DFT results

Task: estimate the r2SCAN+U result for SrCoNbO<sub>5</sub> (space group C2/c).
Answer: Co NQCC (absolute value) 149 MHz, maximum cobalt nuclear quadrupole resonance (NQR) frequency 31.4 MHz, principal EFG component V<sub>zz</sub> at the Nb site -4.13 ×10²¹ V/m², Nb-site field-gradient asymmetry parameter 0.47, Nb NQCC (absolute value) 31.9 MHz and maximum niobium nuclear quadrupole resonance (NQR) frequency 5.23 MHz